DFT results

LAK with a full core hole on r²SCAN geometries run on amorphous mixed oxide of indium, gallium and zinc in the atomic proportions 1:3:2, O atom (neighbours Ga at 1.82 Å (which has 4 O), Zn at 1.90 Å (4 O), In at 2.18 Å (5 O); 3.05 Å from the defect) at an O vacancy (charge 0; the missing O was bonded to 2 Ga and 1 Zn; nearest metals Ga at 1.7 Å, Ga at 1.7 Å, Zn at 2.8 Å, Ga at 3.2 Å and Ga at 3.3 Å) (remark: such values missed their lab check; a learned potential made the glass) finished: O K-edge XAS onset shift vs. the same atom in the defect-free structure = -0.18 eV, defect-induced shift of the same atom's O K-edge absorption centroid = 0.02 eV
r2SCAN run on excess boron atom in a-TiN, mean over cells, at the most stable site (remark: a most stable site has a host atom moved to another place, and a lower one may have been missed; a learned potential made the glass) finished: first-neighbour distance of B = 1.48 Å, Nc of B = 8
r2SCAN run on cubic BN (F-43m) with a 3.12% Ge fraction on the B sublattice (2.7×10²¹ cm⁻³), periodic array of neutral dopants, at the undoped r2SCAN lattice (remark: the same calculation in HSE06 missed its lab check) finished: [m_opt(SOC) − m_opt(no SOC)]/m_opt(no SOC) for the rigid-band pristine host with the same number of electrons = 0.0 %
LAK on r²SCAN geometries run on a-GaZnO (Ga:Zn = 1:5), Ga atom (bonded to 4 O at 1.81 to 1.90 Å), defect-free, quenched sample 7 (remark: such values missed their lab check; a learned potential made the glass) finished: C_Q(⁷¹Ga) = -9.7 MHz